DFT results

Q: What does r2SCAN with HSE06 band edges give for Si-site Al in KP$_3$Si$_2$ [C2/c, no. 15] (8f (0.25, 0.19, 0.75))?
A: The trap level E$_t$ − E$_v$ (1−/0) is 0.22 eV and the trap depth E$_c$ − E$_t$ (1−/0) is 1.46 eV.

Task: estimate the DFT-r2SCAN result for the (110) surface of SrAlNbO5 [C2/c] (ending in Sr over O, from the bulk band edges).
Answer: electron affinity (EA) 0.63 eV

Task: estimate the r2SCAN+rVV10 with HSE06 band edges result for a Cs antisite on the Na site in Cl$_6$Cs$_2$ErNa [Fm-3m, no. 225] (at the defect's most favorable μ limit) (remark: further charges may be stable).
Answer: defect formation energy at the valence band maximum (q = +2) 0.13 eV, defect formation energy at the valence band maximum (q = +1) -0.24 eV and defect formation energy at the valence band maximum (q = 0) 1.54 eV

Q: What does DFT-HSE06 give for the Na$_2$O$_4$Pd$_3$(001) surface [Immm, no. 71] (top layer Na, then 2 O, from the bulk band edges) (remark: The ionisation energy lies outside the usual range, so it may be wrong)?
A: The VBM depth below vacuum is 2.31 eV.

Q: What does DFT-r2SCAN give for the (103) surface of Sc2S3 [Fddd] (ending in Sc2S3 over Sc2S3, from the bulk band edges)?
A: The VBM depth below vacuum is 5.82 eV.

Task: estimate the r2SCAN with HSE06 band edges result for BaSrO2 [R-3m].
Answer: p-type Fermi-level pinning energy relative to the valence band maximum 0.49 eV and E$_C$ − E$_F$ at the n-type dopability limit -0.27 eV

Task: estimate the DFT-HSE06 result for a random mixed crystal of La$_3$Nb$_{0.2}$Sb$_{0.8}$O$_7$ [Cmcm, no. 63].
Answer: computed E$_g$^SOC 4.79 eV, computed lowest direct bandgap 5.07 eV and computed band-gap bowing -1.43 eV

Task: estimate the r2SCAN+rVV10 with HSE06 band edges result for a P-site vacancy in orthorhombic PSi (Wyck. 4a, frac. coords. 0 0.11 0.35).
Answer: number of unpaired spins in charge state +1 0.00, number of unpaired spins in charge state 0 1 and number of unpaired spins in charge state -1 0.00